Calculated properties

r2SCAN+rVV10 predicts that Al0.83Sc0.17N (wurtzite), Lu content 16.7% of cation sites (unstressed, disorder represented by a single Al32Sc8Lu8N48 quasirandom cell) has an average Born effective charge of Al perpendicular to the c axis of 2.63 e, a mean Born dynamical charge of Al along [0001] or [001] (c axis) of 2.73 e, an average Born effective charge of Lu perpendicular to the c axis of 2.83 e, a mean Born dynamical charge of Lu along [0001] or [001] (c axis) of 3.12 e, an average Born effective charge of Sc perpendicular to the c axis of 3.06 e and a mean Born dynamical charge of Sc along [0001] or [001] (c axis) of 3.30 e.
DFT-r2SCAN predicts that a Si dangling bond (backed by two Si and one O) with added H near the interface of HfO2/SiO2 on Si(001) (model 2) (0.6 Å below the upper SiO2/Si(001) interface (interface 1), in the Si) (remark: one site in one model; a lower structure may be missing; the same calculation in HSE06 missed its lab check) has a binding energy ΔEb at EF − EV(Si) = 0 (reference: H interstitial 6.5 Å into the Si, positive for a bound state) of 2.38 eV, an energy released on capture of an interstitial H atom from 6.5 Å inside the Si with the Fermi level midway between the VBM and CBM of Si of 2.76 eV and a binding energy EB in the n-type limit (EF at the Si CBM, reference: H interstitial 6.5 Å into the Si, positive means bound) of 2.69 eV.
r2SCAN+rVV10 gives the tetragonal P42/nmc phase of Hf0.5Zr0.5O2 with La (6.25% of cation sites) and Al (6.25% of cation sites), charge-balanced by vacancies on 3.12% of the O sublattice (unstressed, disorder represented by a single Hf14Zr14La2Al2O62 quasirandom cell) (remark: this method missed its lab check; the polar phase is strongly distorted; the tetragonal cell is distorted, and is tetragonal only on average) an energy above the polar orthorhombic phase (Pca2_1) of -36.0 meV per formula unit.
DFT (LDA) predicts that monoclinic (P21/c) Hf0.5Zr0.5O2 with Si on 6.25% of the cation sites (clamped to the polar phase's (001) plane at -3% biaxial strain, in its own lowest orientation, one quasi-random Hf15Zr15Si2O64 cell) (remark: not checked against measurements; the monoclinic phase is strongly distorted) has an energy relative to the polar orthorhombic Pca2_1 film of -28.6 meV per formula unit.
DFT-HSE06 predicts that F migration by the interstitial mechanism in hexagonal La2O3 (P-3m1) (path: the lowest for long-range travel within one plane, charge -1) (remark: not checked against measurements) has a ΔP_min, lowest principal value of the transition-state elastic dipole tensor less the orientational average of the ground-state one (P > 0 for expansion) of 4.9 eV, a middle principal value of the elastic dipole difference between the transition state and the orientational average of the ground state, positive for expansion of 11.3 eV and a max. principal value of the migration dipole tensor, transition state minus orientational average of the ground state (> 0 for expansion) of 20.1 eV.
transition-state theory on ωB97M-V//r2SCAN+rVV10 predicts that SiH3Cl adsorbed on Ge(100)-(2×1), with one H on each dimer atom (1.28 nm² cell) (remark: not checked against measurements) has a log10 of the molecular desorption rate constant in s⁻¹ at 150 °C of 12.3 and a log10 of the molecular desorption rate constant in s⁻¹ at 250 °C of 12.9.
RPBE//rev-vdW-DF2 gives Ni(CH3CH(CH3)NCHCNCH(CH3)CH3) on the Si-terminated NiSi2(111) surface (remark: the same calculation in rev-vdW-DF2 missed its lab check) a formation energy referenced to solid Ni and gas-phase CH4, NH3 and H2 of 9.16 eV.
r2SCAN+rVV10 gives the band of the antisymmetric Mo-C stretch of C bonded to Mo and O (mixed with the skeletal bend at Mo bonded to five C and O; skeletal bend at C bonded to Mo and O; the lower in wavenumber of 2 such; one mode per cell) at the reacting site after the step Mo(CO)6 → Mo(CO)5* + CO on (-111) facet of monoclinic HfO2 hydroxylated to 2.3 terminal and 2.3 bridging OH sites per nm² (A_cell = 1.3 nm²) (remark: the product may have lower forms) a mean length of the bonds involved in the stretch of 2.062 Å, a Cartesian interatomic force constant along the bond of 2.9 eV/Å² and a participation of the named motion in the band of 35 %.
PW6B95-D3(BJ)//ωB97X-D3(BJ) predicts that the oxygen-transfer redox reaction Ni(CO)3(g) + N2O(g) → NiO(CO)3(g) + N2(g) (remark: the same calculation in ωB97M-V missed its lab check on activation energies; a far lower saddle may exist) has a Δ‡H at 298 K (triplet PES, referenced to separated reactants) of 191.4 kJ/mol.
DFT-r2SCAN gives an O atom (bonded to 4 In; 2.96 Å from the defect) at interstitial H (charge -1; as H on metal; nearest metals In at 1.8 Å, In at 2.6 Å, In at 2.7 Å, In at 3.0 Å and In at 3.1 Å) in amorphous In-Zn oxide (In:Zn = 5:1) (remark: not checked against measurements; a learned potential made the glass; usually not the lowest form at this charge; without the cell's charged background, about 0.2 eV higher per unit of positive charge; with the core hole its sign may differ) an O 1s binding energy shift in the initial-state approximation, relative to the O mean in the pristine film of -0.23 eV and an initial-state O 1s core-level binding energy shift relative to the same atom in the defect-free structure of -0.27 eV.
DFT-r2SCAN predicts that an O atom (bonded to 1 In and 2 Ga; to 1 In and 3 Ga without the defect; 3.30 Å from the defect) at interstitial H (charge -1; as a hydroxyl; nearest metals Zn at 2.5 Å, Ga at 2.5 Å, Ga at 2.6 Å, Ga at 2.8 Å and Ga at 3.2 Å) in amorphous In-Ga-Zn oxide (In:Ga:Zn = 2:3:1) (remark: not checked against measurements; a learned potential made the glass; metals trap two of the electrons, and in HSE06 such forms are almost never as stable as charge +1; without the cell's charged background, about 0.2 eV higher per unit of positive charge; with the core hole its sign may differ) has an O 1s binding energy shift in the initial-state approximation, relative to the O mean in the pristine film of -0.09 eV and an initial-state O 1s core-level binding energy shift relative to the same atom in the defect-free structure of 0.16 eV.
HSE06 (partly with r2SCAN force constants) + T-matrix and Boltzmann transport gives Ni replacing Mg in MgO (magnesium monoxide) (Fm-3m) (defects of charge +2 at 1 × 10²⁰ cm⁻³, no scattering by free electrons or holes) (remark: the same calculation in r2SCAN missed its lab check on dopants that give free carriers; the defect's scattering is probably a little low) a loss of lattice thermal conductivity (LTC) at 300 K of 18 % and an excess thermal resistivity at 300 K of 3.9 m K/kW.
RPBE//rev-vdW-DF2 gives SiF2(CH3)2 adsorbed on Mo(110) (remark: the same calculation in rev-vdW-DF2 missed its lab check) an adsorption energy ΔE_ads (exothermic negative) of 0.20 eV and a ΔE_form (ref. CH4(g), SiH4(g), HF(g), H2(g)) of -1.67 eV.
harmonic transition-state theory on optB88-vdW//rev-vdW-DF2 gives the reaction NiCp2* → Ni(Cp)* + (Cp)* on Ni-terminated δ-Ni2Si(100) (axes b < a < c) (remark: the same calculation in rev-vdW-DF2 missed its lab check on barriers; DFT didn't follow the whole path; the saddle is mainly another motion than the bond's breaking) a decadic logarithm of the forward rate coefficient in s⁻¹ at 200 °C of 6.3, a decadic logarithm of the forward rate coefficient in s⁻¹ at 300 °C of 7.5, a decadic logarithm of the forward rate coefficient in s⁻¹ at 400 °C of 8.3, a log10(k_rev/s⁻¹) at 300 °C, per site at unit coverages of -13.6 and a log10 of the reactive sticking coefficient at 300 °C of 0.0.
DFT-r2SCAN predicts that GaN (wurtzite), In content 41.7% of cation sites (unstressed, one Ga28In20N48 SQS, uniform polarity inversion across the flat-layer hexagonal state) (remark: not checked against measurements) has a barrier height for polarization switching of 404.2 meV per formula unit, an energy of the switched state referenced to the as-built state, dopants staying on the same sites of -0.4 meV per formula unit and a ½ΔP on switching, c-axis component of 121.1 μC/cm2.
detailed balance with unit sticking on r2SCAN+rVV10//rev-vdW-DF2 gives cyclo[CH2CH2CH2CH2CHCH] adsorbed on Si/Ti-terminated C54-TiSi2(131) (axes a < b < c) (remark: the same calculation in rev-vdW-DF2 missed its lab check on binding energies) a log10 of the thermal desorption rate constant k_des in s⁻¹ at 200 °C of 4.9, a log10 of the thermal desorption rate constant k_des in s⁻¹ at 300 °C of 7.1 and a log10 of the thermal desorption rate constant k_des in s⁻¹ at 400 °C of 8.7.